Simulation summary

At the r2SCAN + one-dimensional multiphonon theory with HSE06 coupling level, the N_O–Si_Ga complex in ZnGaInO4 (P2/m, no. 10) (ordered cation arrangement, O site bonded to 2 Ga and 2 Zn at 2.03 Å on average, net magnetization 1 μB (q = +1), 0 μB (q = 0)) (remark: near or past the s-wave limit, so it only shows fast capture; such values missed their lab check badly, and real capture can be far faster) shows a direct multiphonon capture cross-section at 300 K (hole capture at charge 0) of 2.9e-14 cm². At the HSE06 + one-dimensional multiphonon theory level, the Be_Ga–V_N complex in GaN (total magnetic moment 0 μB for q = +2 and 1 μB for q = +1) (remark: one charge is never the lowest (negative U); from an extrapolated curve; other routes probably dominate; such values missed their lab check badly, and real capture can be far faster) shows a direct multiphonon capture cross-section at 300 K (electron capture at charge +2) of 9.1e-16 cm², a direct multiphonon capture cross-section at 150 K (electron capture at charge +2) of 1.6e-16 cm², a direct multiphonon capture cross-section at 450 K (electron capture at charge +2) of 3.5e-15 cm², a direct multiphonon capture coefficient at 300 K (electron capture at charge +2) of 2.4e-08 cm³/s and an activation energy of the capture cross-section near 300 K (electron capture at charge +2) of 0.08 eV. According to HISS + one-dimensional multiphonon theory with HSE06 coupling, the P_C–P_Si complex in 4H-SiC (P6_3mc, no. 186) (hexagonal C site plus cubic (k) Si site, M(q = +1) = 1 μ_B, M(q = 0) = 0 μ_B) (remark: one charge is never the lowest (negative U); from an extrapolated curve; near or past the s-wave limit, so it only shows fast capture; such values missed their lab check badly, and real capture can be far faster) has a direct multiphonon capture cross-section at 300 K (electron capture at charge +1) of 1.8e-13 cm². According to HISS + one-dimensional multiphonon theory with HSE06 coupling, the F_O–V_Ga complex in β-Ga2O3 (C2/m, no. 12) (mean bond lengths 1.84 Å to the 4 O neighbours of the Ga site and 1.91 Å to the 3 Ga neighbours of the O site, net magnetization 3 μB at charge +1 and 2 μB at charge 0, metastable configuration of charge 0) (remark: the spin is unsure; from an extrapolated curve; other routes probably dominate; such values missed their lab check badly, and real capture can be far faster) has a direct multiphonon capture cross-section at 300 K (electron capture at charge +1) of 2.1e-22 cm². According to r2SCAN + one-dimensional multiphonon theory with HSE06 coupling, Rh_Ti in rutile (TiO2) (total magnetic moment 3 μB for q = +2 and 2 μB for q = +1) (remark: depends on the cell's size; the host also self-traps holes; from an extrapolated curve; other routes probably dominate; such values missed their lab check badly, and real capture can be far faster) has a direct multiphonon capture cross-section at 300 K (hole capture at charge +1) of 1.1e-19 cm². According to HSE06 + one-dimensional multiphonon theory, Ir_Ga in GaAs (total magnetic moment 1 μB for q = +1 and 2 μB for q = 0) (remark: the spin is unsure; from an extrapolated curve; other routes probably dominate; such values missed their lab check badly, and real capture can be far faster) has a direct multiphonon capture cross-section at 300 K (hole capture at charge 0) of 1.3e-17 cm², a direct multiphonon capture cross-section at 150 K (hole capture at charge 0) of 2.1e-19 cm², a direct multiphonon capture cross-section at 450 K (hole capture at charge 0) of 1e-16 cm², a direct multiphonon capture coefficient at 300 K (hole capture at charge 0) of 1.9e-10 cm³/s and an activation energy of the capture cross-section near 300 K (hole capture at charge 0) of 0.15 eV. According to HISS + one-dimensional multiphonon theory with HSE06 coupling, Zr on Si's site next to interstitial H in alpha-quartz SiO2 (P3221) (net spin 1 μB at charge 0 and 0 μB at charge -1, in a metastable form at charge -1) (remark: one charge is never the lowest (negative U); one vibration describes it poorly; such values missed their lab check badly, and real capture can be far faster) has a direct multiphonon capture cross-section at 300 K (electron capture at charge 0) of 1.5e-15 cm². According to HISS + one-dimensional multiphonon theory with HSE06 coupling, W_Al in alpha-Al2O3 (R-3c, no. 167) (total magnetic moment 1 μB for q = -2 and 0 μB for q = -3) (remark: one charge is never the lowest (negative U); one vibration describes it poorly; a lower state was found; depends on where the coupling is taken; such values missed their lab check badly, and real capture can be far faster) has a direct multiphonon capture cross-section at 300 K (electron capture at charge -2) of 4.4e-20 cm². At the HSE06 + one-dimensional multiphonon theory level, the C_N–V_N complex in β-Si3N4 (3-fold Si-coordinated N site (mean distance 1.73 Å) and 3-fold Si-coordinated N site (mean distance 1.74 Å), total magnetic moment 0 μB for q = 0 and 1 μB for q = -1) (remark: one vibration describes it poorly; from an extrapolated curve; such values missed their lab check badly, and real capture can be far faster) shows a direct multiphonon capture cross-section at 300 K (electron capture at charge 0) of 4.4e-16 cm², a direct multiphonon capture cross-section at 150 K (electron capture at charge 0) of 3.3e-16 cm², a direct multiphonon capture cross-section at 450 K (electron capture at charge 0) of 5.6e-16 cm², a direct multiphonon capture coefficient at 300 K (electron capture at charge 0) of 6.1e-09 cm³/s and an activation energy of the capture cross-section near 300 K (electron capture at charge 0) of 0.02 eV. According to r2SCAN + one-dimensional multiphonon theory with HSE06 coupling, Al_N in AlN (spin-polarized, total moment 1 μB at charge state +3 and 0 μB at charge state +2, not the lowest-energy structure but a metastable one at charge state +2) (remark: one charge is never the lowest (negative U); other routes probably dominate; such values missed their lab check badly, and real capture can be far faster) has a direct multiphonon capture cross-section at 300 K (electron capture at charge +3) of 4e-23 cm². According to HSE06 + one-dimensional multiphonon theory, Cu_Y in cubic Y2O3 (Ia-3, no. 206) (Y site with O coordination number 6 and average bond distance 2.28 Å, supercell moment 2 μB for charge 0, 1 μB for charge -1, metastable atomic arrangement for charge 0) (remark: the carrier changes its orbital on the way; the host also self-traps holes; from an extrapolated curve; near or past the s-wave limit, so it only shows fast capture; such values missed their lab check badly, and real capture can be far faster) has a direct multiphonon capture cross-section at 300 K (hole capture at charge -1) of 3e-14 cm², a direct multiphonon capture cross-section at 150 K (hole capture at charge -1) of 6.3e-14 cm², a direct multiphonon capture cross-section at 450 K (hole capture at charge -1) of 1.9e-14 cm², a direct multiphonon capture coefficient at 300 K (hole capture at charge -1) of 2.1e-07 cm³/s and an activation energy of the capture cross-section near 300 K (hole capture at charge -1) of -0.03 eV. At the HISS + one-dimensional multiphonon theory with HSE06 coupling level, La on Zr's site in monoclinic ZrO2 (P21/c) (net spin 2 μB at charge +1 and 1 μB at charge 0) (remark: the same atoms are lower as another defect; the host also self-traps holes; from an extrapolated curve; near or past the s-wave limit, so it only shows fast capture; such values missed their lab check badly, and real capture can be far faster) shows a direct multiphonon capture cross-section at 300 K (hole capture at charge 0) of 1.7e-14 cm². At the HISS + one-dimensional multiphonon theory with HSE06 coupling level, C on O's site in HfO2 (Pca21) (on the O site with 4 Hf neighbours at a mean 2.18 Å, net spin 0 μB at charge +2 and 1 μB at charge +1, in a metastable form at charge +2) (remark: from an extrapolated curve; other routes probably dominate; depends on where the coupling is taken; such values missed their lab check badly, and real capture can be far faster) shows a direct multiphonon capture cross-section at 300 K (electron capture at charge +2) of 6.8e-23 cm². According to r2SCAN + one-dimensional multiphonon theory with HSE06 coupling, Zn_Hf in ordered Hf0.5Zr0.5O2 (Pc, no. 7) (total magnetic moment 1 μB for q = -1 and 0 μB for q = -2) (remark: one charge is never the lowest (negative U); the host also self-traps holes; from an extrapolated curve; near or past the s-wave limit, so it only shows fast capture; such values missed their lab check badly, and real capture can be far faster) has a direct multiphonon capture cross-section at 300 K (hole capture at charge -2) of 1.5e-13 cm². At the HISS + one-dimensional multiphonon theory with HSE06 coupling level, the As_Ge–V_Ge complex in Ge (total magnetic moment 1 μB for q = 0 and 0 μB for q = -1) (remark: the spin is unsure; a lower electronic state was found; from an extrapolated curve; near or past the s-wave limit, so it only shows fast capture; such values missed their lab check badly, and real capture can be far faster) shows a direct multiphonon capture cross-section at 300 K (hole capture at charge -1) of 4.6e-14 cm². At the HISS + one-dimensional multiphonon theory with HSE06 coupling level, Se_O in bixbyite In2O3 (Ia-3, no. 206) (total magnetic moment 0 μB for q = +4 and 1 μB for q = +3) (remark: it has rearranged away from the named sites; one charge is never the lowest (negative U); from an extrapolated curve; other routes probably dominate; such values missed their lab check badly, and real capture can be far faster) shows a direct multiphonon capture cross-section at 300 K (electron capture at charge +4) of 2.6e-18 cm². At the r2SCAN + one-dimensional multiphonon theory with HSE06 coupling level, Sn_Zn in ZnSe (total magnetic moment 1 μB for q = +1 and 0 μB for q = 0) (remark: other routes probably dominate; such values missed their lab check badly, and real capture can be far faster) shows a direct multiphonon capture cross-section at 300 K (electron capture at charge +1) of 3e-14 cm² and a direct multiphonon capture cross-section at 300 K (hole capture at charge 0) of 1.2e-22 cm². According to HSE06 + one-dimensional multiphonon theory, W_C in C (Fd-3m, no. 227) (total magnetic moment 0 μB for q = +2 and 1 μB for q = +1) (remark: such values missed their lab check badly, and real capture can be far faster) has a direct multiphonon capture cross-section at 300 K (hole capture at charge +1) of 2.1e-23 cm², a direct multiphonon capture cross-section at 450 K (hole capture at charge +1) of 3.4e-21 cm², a direct multiphonon capture coefficient at 300 K (hole capture at charge +1) of 3.1e-16 cm³/s and an activation energy of the capture cross-section near 300 K (hole capture at charge +1) of 0.39 eV. At the HISS + one-dimensional multiphonon theory with HSE06 coupling level, Os_Zn in ZnO (total magnetic moment 1 μB for q = +3 and 0 μB for q = +2) (remark: from an extrapolated curve; other routes probably dominate; the repulsion is overstated; such values missed their lab check badly, and real capture can be far faster) shows a direct multiphonon capture cross-section at 300 K (hole capture at charge +2) of 9.3e-23 cm². At the DD-r2SCAN + one-dimensional multiphonon theory with HSE06 coupling level, the N_Si–Zn_Si complex in Si (total magnetic moment 1 μB for q = 0 and 0 μB for q = -1) (remark: from an extrapolated curve; near or past the s-wave limit, so it only shows fast capture; such values missed their lab check badly, and real capture can be far faster) shows a direct multiphonon capture cross-section at 300 K (hole capture at charge -1) of 1.2e-13 cm². At the DD-r2SCAN + one-dimensional multiphonon theory with HSE06 coupling level, Ni_Al in rhombohedral AlLaO3 (R-3c, no. 167) (total magnetic moment 0 μB for q = +1 and 1 μB for q = 0) (remark: such values missed their lab check badly, and real capture can be far faster) shows a direct multiphonon capture cross-section at 300 K (hole capture at charge 0) of 2.1e-16 cm².